DFT results

[r2SCAN] Cl in fcc Cu (at the Σ5 (001) twist GB), taking the place of copper atoms, 1.56 solute atoms per square nanometre: minimum Cl-Cu distance = 2.32 angstrom, chlorine solute charge by Bader partitioning = -0.60 e, expansion normal to the boundary relative to the clean boundary = 0.09 angstrom